Simulation summary

## MAX-phase Ti$_2$GaC, $\mathrm{Ag_{Ti}}$, 1 out of 16
PET-MAD-S 1.6 (machine-learned potential) results
substitution energy E$_{sub}$: 4.00 eV

## Ir2CoNi (space group I-4m2), (100) surface, 7.2 Å film
HSEsol results
remark: doubtful: it includes the strain energy of another functional's geometry
surface energy: 1.45 J m-2

## monoclinic HfZrS$_2$Te$_2$ (space group C2/m), nanosheet, thickness 1 layer
MS-PBEl results
N(E) within ~0.2 eV of E$_F$: 0.122 states/eV per atom

## monoclinic CsHgBrICl (space group P2$_1$/m)
HSE12 results
remark: doubtful: it includes the strain energy of another functional's geometry
alloy formation enthalpy from the P21/m parent compounds CsHgBrI$_2$ and CsHgBrCl$_2$: 0.432 meV/atom